{"compound": "PRu", "space_group": "Pnma, #62", "method": "DFT-r2SCAN", "mean atomic volume [Å³/atom]": 13.5}
{"compound": "Br6Tl2W", "space_group": "Fm-3m, #225", "system": "under biaxial strain of -3% in the (111) plane, other dimensions fixed", "method": "DFT-HSE06", "remark": "doubtful: the cells may be in different spin or electronic states, so their differences needn't come from the stated change", "density of states within about 0.2 eV of the Fermi energy [states/eV per atom]": 0.814, "strain energy [meV/atom]": 4.398, "mean biaxial stress (tension positive) [GPa]": -1.598}
{"compound": "C4GeSn", "space_group": "Cm, #8", "method": "PET-OMAD-S (machine-learned potential)", "lowest Γ-point phonon frequency excluding acoustic modes (imaginary reported as negative) [cm⁻¹]": 83.79}
{"compound": "BaGeS4Sr", "space_group": "P2_1/m, #11", "system": "-1.6% axial strain in the [100] direction", "method": "DFT-HSE06", "mean atomic volume [Å³/atom]": 26.7}
{"compound": "CoInMgZr", "space_group": "F-43m, #216", "method": "PBEsol+DMFT", "largest lasting magnetic moment of any d shell in the paramagnetic regime [μ_B]": 0.045, "maximum short-time (τ = 0) d-shell moment [μ_B]": 1.437}
{"compound": "Sn4SSe3", "space_group": "C2/m", "system": "-0.8% uniaxial strain along [001]", "method": "DFT-r2SCAN", "longest center-to-vertex distance in the Sn coordination polyhedron [Å]": 3.008, "mean transverse strain ε_trans [%]": 0.247}
{"compound": "S4SeTeTi3", "space_group": "P3m1, #156", "system": "at p = 2 GPa", "method": "DFT (LDA)", "density of states within about 0.2 eV of the Fermi energy [states/eV per atom]": 0.338}
{"compound": "Ba4GaO8Ta", "space_group": "Cmmm, #65", "method": "MS0", "electron band mass [m0]": 1.07}
{"compound": "ZnLuAlSe4", "space_group": "I-4", "system": "at 2 GPa", "method": "DFT (LDA)", "mean atomic volume [Å³/atom]": 21.4}
{"compound": "UCo4Sn", "space_group": "F-43m", "method": "DFT-HSE06", "formation energy per atom [eV per atom]": 0.34}
{"compound": "SnO", "space_group": "Pmn21", "system": "+1.8% shear strain between [001] and [010]", "method": "r2SCAN+D3(BJ)", "harmonic average of the effective mass of holes over crystal directions [m0]": 0.721, "strain energy [meV/atom]": 0.332, "shearing stress (τ) [GPa]": 0.318}
{"compound": "Hf3TiBi2As2", "space_group": "P-6m2", "method": "DFT-PBEsol", "mean atomic volume [Å³/atom]": 21.2}
{"compound": "AlAu6La2", "space_group": "P-3m1, #164", "method": "optB88-vdW", "mean atomic volume [Å³/atom]": 21.8}
{"compound": "F3InNb", "space_group": "Pm-3m, #221", "system": "using the VInF3 cell parameters", "method": "DFT-r2SCAN", "mean nearest-neighbor separation [Å]": 2.262, "avg. NN distance at the Nb site (6 neighbors) [Å]": 2.089}
{"compound": "GeSi13", "space_group": "Cm, #8", "system": "+1.6% uniaxial deformation along [010], cell otherwise fixed", "method": "DFT-PBEsol", "harmonic average of the effective mass of holes over crystal directions [m0]": 0.224, "strain energy [meV/atom]": 2.839, "uniaxial stress (tension positive) [GPa]": 2.785}
{"compound": "I3Pu", "system": "2D form", "method": "DFT-HSE06", "remark": "doubtful", "theoretical energy gap [eV]": 2.24}
{"compound": "GaGe2LiRh4", "space_group": "P4/mmm, #123", "system": "using the Co4LiGaGe2 cell parameters", "method": "DFT-PBEsol", "density of states within about 0.2 eV of the Fermi energy [states/eV per atom]": 0.326}
{"compound": "BaIrPdSi2", "space_group": "I-4m2, #119", "method": "DFT-PBEsol", "mean atomic volume [Å³/atom]": 20.2}
{"compound": "MnCo2Si", "space_group": "Fm-3m", "system": "on the lattice of MnRh2Si", "lab value": "unstrained MnCo2Si (L21, Fm-3m): ordered moment = 3.6 μB (for Mn)", "method": "PBEsol+SOC", "density of states within about 0.2 eV of the Fermi energy [states/eV per atom]": 0.410, "maximum atom-resolved spin moment [μ_B]": 3.194, "maximum absolute m_orb over all atomic sites [μ_B]": 0.030, "average Fermi velocity [10⁵ m/s]": 4.162}
{"compound": "F5GaMg", "space_group": "P-1, #2", "method": "DFT-HSE06", "formation energy per atom [eV per atom]": -3.02}
{"compound": "CoIr2Zr", "space_group": "P4/mmm, #123", "system": "-3.6% isotropic strain within the (100) plane", "method": "DFT-HSE06", "density of states within about 0.2 eV of the Fermi energy [states/eV per atom]": 0.472, "average Fermi velocity [10⁵ m/s]": 5.876, "strain energy [meV/atom]": 58.82, "mean biaxial stress (tension positive) [GPa]": -19.35}
{"compound": "CrNb2Rh", "space_group": "P4/mmm, #123", "method": "DFT-PBEsol", "density [g cm⁻³]": 9.471, "mean nearest-neighbor separation [Å]": 2.658, "cell length a [Å]": 3.084, "length of lattice vector c [Å]": 6.281, "avg. NN distance at the Nb site (14 neighbors) [Å]": 2.866}
{"compound": "beta-O3Te", "system": "-2.4% uniaxial deformation along [0001], cell otherwise fixed", "method": "DFT-HSE06", "theoretical min. direct gap [eV]": 3.337, "harmonic average of the effective mass of holes over crystal directions [m0]": 2.942, "strain energy [meV/atom]": 6.494, "uniaxial stress (tension positive) [GPa]": -7.564}
{"compound": "Co7Fe2Pt3", "space_group": "C2/m, #12", "method": "r2SCAN+rVV10", "formation energy per atom [eV per atom]": -0.15}